- CaPt₃O₄ (Pm-3n): r²SCAN+rVV10 volume per atom 12.1 Å³/atom
- Ca₂(PF₆)₂ClF (P-1): r2SCAN volume per atom 13.3 Å³/atom
- WSi₂O₇ (P2): r²SCAN+rVV10 volume per atom 15.0 Å³/atom
- NiPtSi (Pnma): r2SCAN volume per atom 12.6 Å³/atom